When the (010) facet of orthorhombic Pt4Pd3 (space group Immm, #71) (9.8 Å slab) is calculated with HISS, the mean density of states in a window of roughly ±0.2 eV centred on E_F is 0.931 states/eV per atom.

We ran rVV10 on a 2D slab of monoclinic Zr2TaSe5Te (space group Cm, #8) (2L) and found that its mean density of states in a window of roughly ±0.2 eV centred on E_F is 0.427 states/eV per atom.

We ran MS0 on the (110) facet of tetragonal Ti2WRu (space group P4/mmm, #123) (6.5 Å slab) and found that its mean density of states in a window of roughly ±0.2 eV centred on E_F is 1.431 states/eV per atom.

We ran HSE06 on the (001) facet of monoclinic RhPt2Bi4 (space group C2/m, #12) (18.2 Å slab) and found that its mean density of states in a window of roughly ±0.2 eV centred on E_F is 0.406 states/eV per atom.